Simulation summary

clean Si-Co-Si trilayer-terminated CoSi₂(111), Ge atom (in GeH2; bonded to 2 H, and to Co and Si of the surface) of reacted GeH4 (split into GeH2 (on Co and Si) and 2 × H (on Si)), coverage 0.91 × 10¹⁴ cm⁻² by RPBE ΔSCF on r2SCAN+rVV10 geometries (remark: its lab check passed, but had no case like this; a 3p hole stands in for the 3d one; other products may be lower) -> core-level Ge 3d5/2 binding energy (from the Fermi level, calibrated to one measured line) 29.68 eV
clean Ge(100)-p(2×2) with buckled dimers, surface Ge atom (bonded to 3 Ge, and to Cl of the adsorbate; 0.5 Å below the adsorbate-free surface's top heavy atom) beside reacted SiHCl3 (split into Cl2HSi (on Ge) and Cl (on Ge)), coverage 0.78 × 10¹⁴ cm⁻² by HSE06 ΔSCF on r2SCAN+rVV10 geometries (remark: its lab check passed, but had no case like this; a 3p hole stands in for the 3d one; other products may be lower) -> core-level Ge 3d5/2 binding energy (from the vacuum level of the adsorbate-free surface, calibrated to one measured line) 34.35 eV, core-level Ge 3d5/2 binding-energy shift (relative to the substrate's own line) 0.53 eV
uncovered (111) face of copper, Ge atom (in C3H9GeO3; bonded to 3 O, and to Cu of the surface) of reacted Ge(OMe)4 (split into C3H9GeO3 (on Cu) and CH3O (on Cu)), coverage 1.14 × 10¹⁴ cm⁻² by PBEsol ΔSCF on r2SCAN+rVV10 geometries (remark: its lab check passed, but had no case like this; a 3p hole stands in for the 3d one; other products may be lower) -> core-level Ge 3d5/2 binding energy (from the Fermi level, calibrated to one measured line) 30.17 eV
uncovered (111) face of iridium, Ge atom (in GeH3; bonded to 3 H, and to Ir of the surface) of the adsorbed product of the step GeH4 → GeH3* + H*, coverage 0.98 × 10¹⁴ cm⁻² by RPBE ΔSCF on r2SCAN+rVV10 geometries (remark: its lab check passed, but had no case like this; a 3p hole stands in for the 3d one; the product may have lower forms) -> core-level Ge 3d5/2 binding energy (from the Fermi level, calibrated to one measured line) 28.74 eV
Si₀.₅Ge₀.₅(100)-2×1 with 1 ML of H (one on every dimer atom), surface Ge atom (bonded to H and 2 Ge, and to Al of the adsorbate; 0.2 Å above the adsorbate-free surface's top heavy atom) beside reacted AlMe2(OiPr) (inserted into a surface Ge-Si bond), coverage 0.82 × 10¹⁴ cm⁻² by r2SCAN ΔSCF on r2SCAN+rVV10 geometries (remark: its lab check passed, but had no case like this; one random arrangement of the alloy; a 3p hole stands in for the 3d one; other products may be lower) -> core-level Ge 3d5/2 binding energy (from the vacuum level of the adsorbate-free surface, calibrated to one measured line) 33.37 eV, core-level Ge 3d5/2 binding-energy shift (relative to the substrate's own line) -0.26 eV, initial-state part of the Ge 3d5/2 shift (relative to the substrate's own line) -0.51 eV, final-state (screening) part of the Ge 3d5/2 shift (relative to the substrate's own line) 0.25 eV
clean rutile GeO₂(110), surface Ge atom (bonded to 6 O; 1.1 Å below the surface's top heavy atom; one of 6 alike) by PBEsol ΔSCF on r2SCAN+rVV10 geometries (remark: its lab check passed, but had no case like this; a 3p hole stands in for the 3d one) -> core-level Ge 3d5/2 binding energy (from the vacuum level, calibrated to one measured line) 37.60 eV, core-level Ge 3d5/2 binding-energy shift (relative to the substrate's own line) -0.65 eV
O-precovered Ru(0001) (0.25 ML, hcp sites, 2×2), Ge atom (in GeH3; bonded to 3 H, and to 3 Ru of the surface) of reacted GeH4 (split into GeH3 (on Ru) and H (on Ru)), coverage 0.99 × 10¹⁴ cm⁻² by RPBE ΔSCF on r2SCAN+rVV10 geometries (remark: its lab check passed, but had no case like this; a 3p hole stands in for the 3d one; other products may be lower) -> core-level Ge 3d5/2 binding energy (from the Fermi level, calibrated to one measured line) 29.32 eV
pristine NiSi(010) in the Pnma setting with b as the smallest lattice parameter, Ge atom (in Cl2Ge; bonded to 2 Cl, and to Ni of the surface) of reacted GeCl4 (split into Cl3Ge (on Ni and Si) and Cl (on Si)), coverage 0.89 × 10¹⁴ cm⁻² by r2SCAN ΔSCF on r2SCAN+rVV10 geometries (remark: its lab check passed, but had no case like this; the thin slab distorts; the surface is metastable, as it has a lower form; a 3p hole stands in for the 3d one; other products may be lower) -> core-level Ge 3d5/2 binding energy (from the Fermi level, calibrated to one measured line) 30.43 eV
bare, unpassivated (110) RuAl, Ge atom (in GeH2; bonded to 2 H, and to 2 Ru of the surface) of reacted GeH4 (split into GeH2 (on Ru) and 2 × H (on Ru)), coverage 1.00 × 10¹⁴ cm⁻² by PBEsol ΔSCF on r2SCAN+rVV10 geometries (remark: its lab check passed, but had no case like this; a 3p hole stands in for the 3d one; other products may be lower) -> core-level Ge 3d5/2 binding energy (from the Fermi level, calibrated to one measured line) 28.61 eV
(110) surface of molybdenum with a 2×1 superstructure of oxygen in threefold hollows at half-monolayer coverage, Ge atom (bonded to 4 H) of intact adsorbed GeH4, coverage 0.89 × 10¹⁴ cm⁻² by r2SCAN ΔSCF on r2SCAN+rVV10 geometries (remark: its lab check passed, but had no case like this; a 3p hole stands in for the 3d one; at best metastable, as a reacted form is lower) -> core-level Ge 3d5/2 binding energy (from the Fermi level, calibrated to one measured line) 30.18 eV
clean C54 TiSi₂(001) surface, Ge atom (bonded to 4 H, and to 2 Si and 2 Ti of the surface) of intact adsorbed GeH4, coverage 0.64 × 10¹⁴ cm⁻² by RPBE ΔSCF on r2SCAN+rVV10 geometries (remark: its lab check passed, but had no case like this; the thin slab distorts; the surface is metastable, as it has a lower form; partly dissociated, with a bond stretched by over 18%; a 3p hole stands in for the 3d one; at best metastable, as a reacted form is lower) -> core-level Ge 3d5/2 binding energy (from the Fermi level, calibrated to one measured line) 29.93 eV
gaseous tetraethoxygermane (Ge(OEt)4), Ge atom (bonded to 4 O), isolated molecular species by r2SCAN ΔSCF on r2SCAN+rVV10 geometries (remark: a 3p hole stands in for the 3d one) -> core-level Ge 3d5/2 binding energy (from the vacuum level, calibrated to one measured line) 37.07 eV, core-level Ge 3d5/2 binding-energy shift (relative to Ge bonded to 4 H in gaseous GeH4) 0.22 eV, initial-state part of the Ge 3d5/2 shift (relative to Ge bonded to 4 H in gaseous GeH4) 0.77 eV, final-state (screening) part of the Ge 3d5/2 shift (relative to Ge bonded to 4 H in gaseous GeH4) -0.55 eV
α-cristobalite SiO2(101) with 4.9 single silanols per nm², Ge atom (bonded to 2 Cl, and to O of the surface) of intact adsorbed GeCl2, coverage 0.61 per nm² by HSE06 ΔSCF on r2SCAN+rVV10 geometries (remark: its lab check passed, but had no case like this; a 3p hole stands in for the 3d one) -> core-level Ge 3d5/2 binding energy (from the vacuum level of the adsorbate-free surface, calibrated to one measured line) 37.50 eV
gaseous germylene (GeH2), Ge atom (bonded to 2 H), isolated molecule by RPBE ΔSCF on r2SCAN+rVV10 geometries (remark: a 3p hole stands in for the 3d one) -> core-level Ge 3d5/2 binding energy (from the vacuum level, calibrated to one measured line) 37.53 eV, core-level Ge 3d5/2 binding-energy shift (relative to Ge bonded to 4 H in gaseous GeH4) 0.68 eV